Zn4SeS3 (P-43m, No. 215), Zn-site Rh, alloy with ordered site occupancies; HSE06 hybrid DFT; r_min(Rh–S), charge state q = +1: 2.32 angstrom; displacement of Rh from the lattice site in charge state +1: 0.10 angstrom; r_min(Rh–S), charge state q = 0: 2.38 angstrom; displacement of Rh from the lattice site in charge state 0: 0.04 angstrom; r_min(Rh–S), charge state q = -1: 2.36 angstrom; displacement of Rh from the lattice site in charge state -1: 0.32 angstrom